DFT results

With r²SCAN, we obtain for PtPdFe2 (space group P4/mmm) a magnetisation of 1.50 T and a spin polarisation at Fermi level of -63 %.
Calculations on MoTl2LiF6 (space group Fm-3m) with r2SCAN+U yield a magnetisation of 0.24 T.
Calculations on Mn3Cu3Te2O16 (space group Cm) with r2SCAN+U yield a magnetisation of 0.087 T and a spin polarisation at Fermi level of 100 %.
Calculations on Mn4As3 (space group C2/m) with r²SCAN yield a magnetisation of 0.41 T and a spin polarisation at Fermi level of 26 %.
Calculations on La11Co4Ge6 (space group C2/m) with r²SCAN yield a magnetisation of 0.041 T and a spin polarisation at Fermi level of 21 %.
With r2SCAN+rVV10, we obtain for LiNpSnCl6 (space group P-31c) a magnetisation of 0.19 T.
Calculations on Ca3Sr (space group Pmm2) with r²SCAN yield a magnetisation of 0.005 T and a spin polarisation at Fermi level of -29 %.
With r²SCAN, we obtain for Al2Fe15Zr2 (space group R-3m) a magnetisation of 1.62 T and a spin polarisation at Fermi level of -38 %.
With r²SCAN, we obtain for PuNiLaS4 (space group P21/m) a magnetisation of 0.31 T and a spin polarisation at Fermi level of 80 %.
Calculations on USrLi2Cl8 (space group Cmmm) with r2SCAN+U yield a magnetisation of 0.070 T.
Calculations on PdCoSb6 (space group C2/m) with r2SCAN+rVV10 yield a magnetisation of 0.020 T and a spin polarisation at Fermi level of -4 %.
With r2SCAN+U+rVV10, we obtain for Cr2RbCs2Br7 (space group I4/mmm) a magnetisation of 0.24 T and a spin polarisation at Fermi level of 100 %.
Calculations on V2NbSe4S2 (space group P3m1) with r2SCAN+rVV10 yield a magnetisation of 0.051 T and a spin polarisation at Fermi level of -70 %.
With r2SCAN+U, we obtain for YScNpO6 (space group P-31c) a magnetisation of 0.094 T.
Calculations on Ta4FeSe4 (space group Pbam) with r2SCAN+rVV10 yield a magnetisation of 0.044 T and a spin polarisation at Fermi level of 43 %.
With r2SCAN+U+rVV10, we obtain for NaIn3Cr2Cl9 (space group C2/m) a magnetisation of 0.22 T.
With r²SCAN, we obtain for V4ZnS8 (space group F-43m) a magnetisation of 0.30 T.
With r2SCAN+U, we obtain for Hg2CuCaF8 (space group P-1) a magnetisation of 0.072 T.
With r²SCAN, we obtain for Pd3Ni (space group Cmcm) a magnetisation of 0.40 T and a spin polarisation at Fermi level of -80 %.
With r2SCAN+U, we obtain for Bi2ZnCrO6 (space group P1) a magnetisation of 0.18 T.
Calculations on Cs3Li2F6 (space group I4/mmm) with r²SCAN yield a magnetisation of 0.057 T and a spin polarisation at Fermi level of -100 %.
With r2SCAN+rVV10, we obtain for PuCaI6 (space group R-3) a magnetisation of 0.14 T.
With r2SCAN+rVV10, we obtain for CrK2Se3 (space group C2/c) a magnetisation of 0.14 T.
With r²SCAN, we obtain for Cu2Ir3RuB3 (space group Amm2) a magnetisation of 0.019 T and a spin polarisation at Fermi level of -7 %.